Calculated properties

formula & system & functional & remark & result \\
\hline
N_O + H near the interface of amorphous Al2O3 on amorphous In3GaZn2O8 & 0.1 Å into the amorphous In3GaZn2O8 from interface 1 & DFT (r2SCAN) & one site in one model; one charge is only metastable; the glass itself may hold the carrier; includes a wider rearrangement of the stack; the same calculation in HSE06 missed its lab check & +2/+1 trap level above the valence band edge of amorphous In3GaZn2O8 1.54 eV \\
Al2O3-covered, arsenic-terminated GaAs(001) & As dangling bond (backed by two Ga and one As) (charge -1; 0.7 Å into the GaAs from the interface; nearest its centre are As at 0.0 Å, As at 2.5 Å and Ga at 2.5 Å) in a stack & PBEsol on HSE06 geometries & atoms' shifts narrowly missed their lab check; one small model of the interface & defect-induced initial-state As 3d CLS of a single atom at 0.0 Å from the centre of the defect -0.69 eV; defect-induced initial-state As 3d CLS of a single atom at 2.5 Å from the centre of the defect -0.36 eV; defect-induced initial-state Ga 2p CLS of a single atom at 2.5 Å from the centre of the defect -0.29 eV; defect-induced initial-state Ga 2p CLS of a single atom at 2.6 Å from the centre of the defect -0.28 eV; defect-induced initial-state Al 2p CLS of a single atom at 2.8 Å from the centre of the defect -0.25 eV; defect-induced initial-state O 1s CLS of a single atom at 3.1 Å from the centre of the defect -0.63 eV \\
α-cristobalite SiO2(101) surface with 4.9 single silanol groups per nm² & band of the antisymmetric N-C stretch of CH3 bonded to N (mixed with the rock of CH3 bonded to N; the higher in wavenumber of 2 such; one mode per cell) at the reacting site after the step O-HfCl3* + Me2NNH2 → O-HfCl2(NHNMe2)* + HCl (earlier: HfCl4 binds at O-H and loses Cl as HCl), 1.6 nm² cell & rev-vdW-DF2 & the product may have lower forms & mean length of the bonds involved in the stretch 1.475 Å \\
bare p(2×2) buckled-dimer (100) surface of silicon modified by adding 6.8 HBr per square nanometer & recoil ejection of Br from the surface, kick along the outward normal to the Br atom, which has 1 Br-Si bond to the surface and is outermost, 1.18 nm² cell at 0 K & r2SCAN molecular dynamics & not checked against measurements & outward E_kin of Br2(SiH) after escape (estimate for 4.226 eV recoil) 0.09 eV; outward E_kin of Br2(SiH) after escape (estimate for 4.458 eV recoil) 0.10 eV; outward E_kin of Br2(SiH) after escape (estimate for 5.056 eV recoil) 0.57 eV; outward E_kin of Br2(SiH) after escape (estimate for 5.694 eV recoil) 0.97 eV \\
amorphous Ga-Zn oxide (Ga:Zn = 1:1) & Ga atom (bonded to 4 O at 1.83 to 1.89 Å) (the 3rd highest in coupling of 3 such), defect-free, quenched sample 7 & HSE06 on r2SCAN geometries & such values missed their lab check; a learned potential made the glass & ⁷¹Ga quadrupolar coupling constant C_Q 15.2 MHz \\
an intermediate of the gas-phase ligand exchange NbCp(CO)4 + AlCl3 → NbCl(CO)4 + AlCpCl2 & singlet, with both the old and the new bonds & ωB97X-D3(BJ) & - & d(Al–C) for the bond formed by the reaction 2.00 Å; bond order (Mayer) of the Al–C bond formed on going from reactants to products 1.06 \\
aqueous [Ti(C2O4)3]²⁻ & distorted octahedral, singlet, ligand bound by 6 carboxyl O; ligand, in any protonation state: oxalate & ωB97M-V/SMD//B3LYP-D4 with no outer waters & - & smallest Wiberg index between titanium and a coordinated carboxyl oxygen 0.58; maximum Ti–O(carboxyl) Wiberg bond index (WBI) 0.59 \\
hydrogenated amorphous silicon carbide (SiC:H) with 42% H (modelled as Si40C44H60) & reaction Si-H + CH3OH → Si-OCH3 + H2 of one molecule with one Si-H bond, at one 1.49 Å bond picked as typical, with the attacked Si bonded to 1 H and 3 C, and the leaving H to 1 Si & r2SCAN+rVV10 & barely checked against measurements; the glass is a bond-switching model; probably about 0.2 eV too low, to judge by coupled cluster on molecules & saddle-point energy (isolated molecule + pristine glass taken as zero) 2.46 eV; reaction barrier measured from the molecule's most stable state beside the bond 1.90 eV \\